Computed values

| formula | case | functional | remark | oxygen K-edge XAS onset (0.25 Mb cross-section threshold) [eV] | absorption-weighted mean photon energy ⟨E⟩ at the O K edge from 528 to 548 eV [eV] | O K-edge XAS peak position (1st of 3 peaks) [eV] | E_peak (O K-edge XAS, 2nd of 3 peaks) [eV] | oxygen K-edge NEXAFS peak position (3rd peak out of 3) [eV] |
|---|---|---|---|---|---|---|---|---|
| low-density amorphous InGaZnO4 (4.75 g/cm³) | O atom (neighbours Zn at 1.94 Å (which has 3 O), Zn at 2.06 Å (3 O), In at 2.20 Å (5 O), In at 2.21 Å (5 O); 2.78 Å from the defect) at an O vacancy (charge +2; the missing O was bonded to 1 In and 3 Zn; nearest metals In at 2.0 Å, Zn at 2.0 Å, Zn at 2.3 Å, Zn at 3.1 Å and Zn at 3.2 Å), smeared by 1 eV, energy axis anchored to the peak position measured for ZnO | LAK with a full core hole on r2SCAN geometries | such values missed their lab check; a learned potential made the glass | 531.76 | 538.24 | 533.3 | 536.1 | 544.1 |